DFT results

Compound & Symmetry & Method & Result \\
\hline
Sr$_{2}$LaSi$_{6}$ & P6/mmm, hexagonal & r²SCAN & avg. Bader vol. (Sr) 18.8 Å3; avg. Bader vol. (La) 23.7 Å3; avg. Bader vol. (Si) 23.4 Å3 \\
Zr$_{4}$RhPt & I422, tetragonal & r²SCAN & avg. Bader vol. (Zr) 18.1 Å3; avg. Bader vol. (Rh) 22.7 Å3; avg. Bader vol. (Pt) 25.1 Å3 \\
beta-Zr & Im$\bar{3}$m, cubic & r²SCAN & avg. Bader vol. (Zr) 22.9 Å3 \\
Ca2EuRuO6 & Pc & r²SCAN & avg. Bader vol. (Ca) 11.4 Å3; avg. Bader vol. (Eu) 15.4 Å3; avg. Bader vol. (Ru) 9.7 Å3; avg. Bader vol. (O) 13.5 Å3 \\
C$_{10}$H$_{8}$Br$_{2}$Cl$_{2}$N$_{2}$Pt & P$\bar{1}$, triclinic & r2SCAN+rVV10 & avg. Bader vol. (N) 11.4 Å3; avg. Bader vol. (H) 5.8 Å3; avg. Bader vol. (Pt) 20.8 Å3; avg. Bader vol. (C) 10.2 Å3; avg. Bader vol. (Br) 34.2 Å3; avg. Bader vol. (Cl) 29.5 Å3 \\
KAuPSeS2 & C2/m & r2SCAN+rVV10 & avg. Bader vol. (K) 21.1 Å3; avg. Bader vol. (Au) 26.7 Å3; avg. Bader vol. (P) 12.5 Å3; avg. Bader vol. (Se) 34.0 Å3; avg. Bader vol. (S) 26.6 Å3 \\
SrAu$_{2}$Br$_{8}$ & I422, tetragonal & r2SCAN+rVV10 & avg. Bader vol. (Sr) 19.5 Å3; avg. Bader vol. (Au) 21.8 Å3; avg. Bader vol. (Br) 33.6 Å3 \\
Na4La3BiS8 & R-3m & r2SCAN+rVV10 & avg. Bader vol. (Na) 9.6 Å3; avg. Bader vol. (La) 20.9 Å3; avg. Bader vol. (Bi) 22.1 Å3; avg. Bader vol. (S) 34.0 Å3 \\
Pd$_{2}$ZnAl$_{8}$ & C2/m, monoclinic & r²SCAN & avg. Bader vol. (Pd) 29.3 Å3; avg. Bader vol. (Zn) 19.4 Å3; avg. Bader vol. (Al) 11.6 Å3 \\
DyIrIn & P$\bar{6}$2m, hexagonal & r²SCAN & avg. Bader vol. (Dy) 16.4 Å3; avg. Bader vol. (Ir) 27.0 Å3; avg. Bader vol. (In) 19.9 Å3 \\
CuCrTe$_{4}$ & C2/m, monoclinic & r2SCAN+rVV10 & avg. Bader vol. (Cu) 14.6 Å3; avg. Bader vol. (Cr) 12.3 Å3; avg. Bader vol. (Te) 31.5 Å3 \\
YCo4Zn8 & I4/mmm & r²SCAN & avg. Bader vol. (Y) 15.0 Å3; avg. Bader vol. (Co) 13.4 Å3; avg. Bader vol. (Zn) 14.2 Å3 \\
Na$_{2}$ZnFe(PO$_{4}$)$_{2}$ & P2$_{1}$/c, monoclinic & r2SCAN+U & avg. Bader vol. (Na) 7.8 Å3; avg. Bader vol. (Zn) 9.4 Å3; avg. Bader vol. (Fe) 10.2 Å3; avg. Bader vol. (P) 2.8 Å3; avg. Bader vol. (O) 14.1 Å3 \\
Gd5Y3O12 & I212121 & r²SCAN & avg. Bader vol. (Gd) 15.3 Å3; avg. Bader vol. (Y) 13.0 Å3; avg. Bader vol. (O) 16.1 Å3 \\
C$_{19}$H$_{11}$Cl$_{2}$CuN$_{3}$OS$_{2}$ & P$\bar{1}$, triclinic & r2SCAN+rVV10 & avg. Bader vol. (Cl) 33.4 Å3 \\
Mn2PdO6 & C2/m & r2SCAN+U+rVV10 & avg. Bader vol. (Mn) 6.9 Å3; avg. Bader vol. (Pd) 11.0 Å3; avg. Bader vol. (O) 12.1 Å3 \\
ScAuAl$_{2}$ & P4/mmm, tetragonal & r²SCAN & avg. Bader vol. (Sc) 10.9 Å3; avg. Bader vol. (Au) 27.8 Å3; avg. Bader vol. (Al) 15.1 Å3 \\
PbNiMo2O8 & P-3m1 & r2SCAN+U & avg. Bader vol. (Pb) 21.1 Å3; avg. Bader vol. (Ni) 8.7 Å3; avg. Bader vol. (Mo) 11.1 Å3; avg. Bader vol. (O) 16.5 Å3 \\
La$_{2}$FeGe$_{2}$ & C2/m, monoclinic & r²SCAN & avg. Bader vol. (La) 24.8 Å3; avg. Bader vol. (Fe) 16.4 Å3; avg. Bader vol. (Ge) 26.7 Å3 \\
C$_{22}$H$_{42}$Si$_{2}$ & P$\bar{1}$, triclinic & r2SCAN+rVV10 & avg. Bader vol. (Si) 4.6 Å3; avg. Bader vol. (C) 11.2 Å3; avg. Bader vol. (H) 7.0 Å3 \\
CsPaB$_{2}$O$_{6}$ & Pmn2$_{1}$, orthorhombic & r²SCAN & avg. Bader vol. (Cs) 39.0 Å3; avg. Bader vol. (Pa) 16.0 Å3; avg. Bader vol. (B) 1.8 Å3; avg. Bader vol. (O) 18.7 Å3 \\
NiPtCuIn & F$\bar{4}$3m, cubic & r²SCAN & avg. Bader vol. (Ni) 12.5 Å3; avg. Bader vol. (Pt) 19.5 Å3; avg. Bader vol. (Cu) 11.6 Å3; avg. Bader vol. (In) 14.0 Å3 \\
Zr$_{2}$MnFe$_{3}$ & P6$_{3}$/mmc, hexagonal & r²SCAN & avg. Bader vol. (Zr) 14.9 Å3; avg. Bader vol. (Mn) 15.0 Å3; avg. Bader vol. (Fe) 15.6 Å3 \\
C8H18Cl2N6O4Pt & P-1 & r2SCAN+rVV10 & avg. Bader vol. (Pt) 20.7 Å3; avg. Bader vol. (C) 6.8 Å3; avg. Bader vol. (O) 17.6 Å3; avg. Bader vol. (N) 12.8 Å3; avg. Bader vol. (H) 4.3 Å3; avg. Bader vol. (Cl) 28.9 Å3 \\